Simulation summary

## theta-MnN, Mg_Mn center, 1 in 16
r2SCAN meta-GGA results
ΔE_sub: -0.96 eV

## (010) orthorhombic intermetallic MnFe4 surface [Fmmm, No. 69], 7.8 Å film
DFT (PBEsol) results
remark: doubtful
theoretical band gap: 0.00 eV

## TaSi2C3 [Cmc21], (110) surface, 14.8 Å film
HSE06 hybrid DFT results
density of states within about 0.2 eV of the Fermi energy: 0.249 states/eV per atom

## tetragonal Zr2CoNiSb2 (zirconium cobalt nickel antimonide) [I-42d, No. 122], (110) face, 6.4 Å film
DFT (PBEsol) results
density of states within about 0.2 eV of the Fermi energy: 0.514 states/eV per atom

## monoclinic TiVMo2N4 (titanium vanadium molybdenum nitride) [P2/m, No. 10]
r2SCAN+SOC results
density of states within about 0.4 eV of the Fermi energy: 0.414 states/eV per atom

## (100) tetragonal intermetallic Ru4FeIr4 surface [I4/mmm, No. 139], 8.0 Å film
r2SCAN+rVV10 results
work function: 4.69 eV

## (110) monoclinic ordered Hf0.5Ti0.5Ge2 surface [C2/m, No. 12], 11.8 Å film
PET-OMat-S (machine-learned potential) results
surface energy σ: 0.99 J m⁻²

## monoclinic TaTi5O12 (tantalum titanium oxide) [C2/m, No. 12], neutral V_O center (site 2 of 5), 36-atom cell
HISS results
remark: doubtful: the run may have ended in a false, metastable or unconverged electronic or spin state
density of states within about 0.4 eV of the Fermi energy: 0.273 states/eV per atom

## monoclinic Cd1 Cu2 Se3 Sn1 Te1 [Cm, No. 8], Ni_Cu center, 25% Ni
HSE06 hybrid DFT results
net magnetic moment of the simulation cell (spin only): 1 Bohr magnetons
largest atomic spin magnetic moment: 0.951 Bohr magnetons

## cubic Bi1 Cu6 P1 S8 [F-43m, No. 216]
PET-OMat-S (machine-learned potential) results
v_t (polycrystal): 1.974 km s⁻¹
Debye temperature derived from elastic moduli: 247.7 K

## cubic Ti4Cu2O (titanium copper oxide) [Fd-3m, No. 227]
DFT (PBEsol) results
density of states within about 0.4 eV of the Fermi energy: 0.896 states/eV per atom
spin polarization around the Fermi energy: -2.86 %
largest atomic spin magnetic moment: 0.080 Bohr magnetons

## hexagonal K2AgAuTe2 (potassium silver gold telluride) [P-6m2, No. 187]
MACE-MPA-0 (machine-learned potential) results
lowest ω_opt(Γ) (< 0 if imaginary): 24.52 cm^-1

## monoclinic Mg2ZnN2 (magnesium zinc nitride) [C2/m, No. 12], neutral Mg_Zn center, 40-atom cell
optB86b-vdW results
theoretical largest energy gap near the Fermi level: 0.719 eV
theoretical gap between the highest occupied and lowest unoccupied levels: 0.719 eV

## monoclinic Hg3 S1 Se7 Zn5 [Pm, No. 6], neutral Li_i center, 32-atom cell
HSE06 hybrid DFT results
theoretical largest energy gap near the Fermi level: 1.099 eV
theoretical gap between the highest occupied and lowest unoccupied levels: 0.000 eV

## monoclinic Ti2RhS4 (titanium rhodium sulfide) [C2/m, No. 12]
r2SCAN meta-GGA results
density of states within about 0.2 eV of the Fermi energy: 0.516 states/eV per atom

## tetragonal Hf3Si2 (hafnium silicide) [P4/mbm, No. 127]
r2SCAN+rVV10 results
density of states within about 0.4 eV of the Fermi energy: 0.613 states/eV per atom

## OsAl2 [I4/mmm], (100) surface, 9.5 Å film
DFT-LDA results
remark: doubtful
work function: 4.24 eV

## (001) cubic N2 Si1 surface [Pa-3, No. 205], 6.7 Å film
TASK results
absorptance of the freestanding film at 589 nm: 0.000 %
absorptance of the freestanding film at 193 nm: 3.664 %

## tetragonal WO3 [P4/ncc], Pt substituting for W, 1 in 8
CAM-B3LYP results
net magnetic moment of the simulation cell (spin only): 2 Bohr magnetons
largest atomic spin magnetic moment: 0.970 Bohr magnetons

## ZnIn8 [I4/mmm], (101) surface, 8.2 Å film
DFT-LDA results
remark: doubtful: it includes the strain energy of another functional's geometry
surface energy σ: 0.48 J m⁻²

## tetragonal As1 Ir1 O1 Y1 [P4/nmm, No. 129], neutral N_i center, 32-atom cell, from the pure elements
vdW-DF3-opt1 results
remark: doubtful: it includes the strain energy of another functional's geometry
defect formation energy: 1.13 eV

## (11-20) rhombohedral ordered Sc0.4In0.6N surface [R3m, No. 160], 3.5 Å film
r2SCAN+D3(BJ)-ATM+SOC results
electron affinity (EA): 2.93 eV

## TaNbN2 [P3m1], O substituting for N (site 3 of 8), 12.5% O
r2SCAN meta-GGA results
unit-cell parameter a: 2.958 angstrom
c lattice constant: 22.64 angstrom
average nearest-neighbor distance at the 6-coordinate dopant site: 2.292 angstrom
change in cell volume per atom: 0.938 %

## (11-20) trigonal ordered AlP0.25As0.75 surface [P3m1, No. 156], 7.9 Å film
WC results
electron affinity (EA): 3.87 eV